| Formula | Symmetry | Case | observed | Theory | Calculated min. direct gap [eV] |
|---|---|---|---|---|---|
| Al3B4N7 | Cm, no. 8 | P = 2 GPa | - | rVV10 | 3.344 |
| HfSSe | P3m1, no. 156 | - | - | B3LYP | 2.810 |
| MgCdTe2 | P3m1 | - | - | r²SCAN | 1.844 |
| ordered ZnS0.2Te0.8 | R3m, no. 160 | - | - | PBEsol0 | 2.071 |
| ordered AlP0.5As0.5 | P3m1, no. 156 | -4.5% equibiaxial strain in (11-20), other strain components zero | - | HSE06@PBE | 2.553 |
| ordered Ga0.6Al0.4As0.6Sb0.4 | I-4m2, no. 119 | P = 3 GPa | - | PBEsol | 0.458 |
| ordered InGa0.5Al0.5O3 | R3, no. 146 | - | - | HSE06@PBE | 3.807 |
| SnTi2CaO6 | Fm-3m, no. 225 | - | - | LDA | 1.548 |
| TaBiSr2O6 | Pmm2, no. 25 | - | - | r²SCANh | 3.195 |
| ordered MgS0.25Se0.25Te0.5 | P-42m, no. 111 | under biaxial strain of +0.5% in the (001) plane | - | HSE06@PBE | 2.652 |
| HfAl2SrO6 | P4/mmm, no. 123 | at the lattice parameters of BaAl2HfO6 | - | HSE06@PBE | 4.551 |
| wurtzite AlSb | P63mc, no. 186 | - | AlSb (cubic): smallest direct gap = 2.3 eV (4.2 K, at the Γ point) | r²SCAN | 1.380 |
| ordered AuGa0.5Al0.5S2 | I-4, no. 82 | P = 6 GPa | - | HSE06@PBE | 1.468 |
| cubic GaN | - | uniaxially strained by +2.4% along [001] | unstrained GaN (zincblende, F-43m): band gap = 3.3 eV (0 K, direct) | revPBE+D3 | 1.473 |
| CdB2ZrO6 | R-3, no. 148 | +2% equibiaxial strain in (0001), other strain components zero | - | PBEsol | 4.114 |
| t-HfO2 | - | +3% uniaxial deformation along [100], cell otherwise fixed | unstrained HfO2 (phase not stated): smallest direct gap = 5.9 eV | GW (G0W0 from LDA) | 6.372 |